Calculated properties

iridium monosilicide (IrSi) (space group P2_13), Ni on the Ir site (Ni_{Ir}), on 1 of 16 sublattice sites by DFT-r2SCAN → unit-cell parameter a 4.727 Å, mean dopant-site bond length (CN = 13) 2.697 Å, relative change in volume per atom -0.832 %
InGaSSe (space group Cm) by PBE+D3(BJ) → unit-cell parameter a 16.18 Å, lattice parameter b 3.803 Å, c 6.617 Å, crystallographic density Dx 4.867 g cm⁻³, average nearest-neighbor distance ⟨dNN⟩ 2.455 Å, interaxial angle β in the conventional cell 97.88 degrees
NbSiC2 (space group P6_3mc) by DFT-PBE → unit-cell parameter a 3.207 Å, c 11.15 Å, crystallographic density Dx 4.849 g cm⁻³, average nearest-neighbor distance ⟨dNN⟩ 1.967 Å, shortest interatomic distance 1.932 Å
zirconium nitride (ZrN) (space group P6_3/mmc), Hf on the Zr site (Hf_{Zr}), 25% Hf doping by DFT-PBEsol → unit-cell parameter a 3.153 Å, c 5.428 Å, mean dopant-site bond length (CN = 6) 2.256 Å, relative change in volume per atom -0.815 %
iridium (Ir) by DFT-PBE → unit-cell parameter a 3.873 Å; vs lab value: a = 3.839 Å (293 K)
Mg3ZnS2Te2 (space group Cmm2), Br substituting for S, 1 in 8 by DFT-PBEsol → unit-cell parameter a 8.619 Å, lattice parameter b 8.541 Å, c 5.865 Å, mean dopant-site bond length (CN = 4) 2.873 Å, relative change in volume per atom 2.254 %
WMoS3Se (space group Pm), Br substituting for Se (next to 2 Mo and 1 W), 1 in 4 by PBE+D3(BJ) → unit-cell parameter a 5.494 Å, lattice parameter b 3.181 Å, c 12.37 Å, mean dopant-site bond length (CN = 3) 2.629 Å, relative change in volume per atom 0.084 %
polar orthorhombic hafnium oxide (space group Pca2_1) by DFT-PBEsol → unit-cell parameter a 5.206 Å, lattice parameter b 4.997 Å, c 5.021 Å, crystallographic density Dx 10.71 g cm⁻³, average nearest-neighbor distance ⟨dNN⟩ 2.049 Å, shortest interatomic distance 2.021 Å; vs lab value: HfO2 (tetragonal, P42/nmc): density = 10010 kg/m³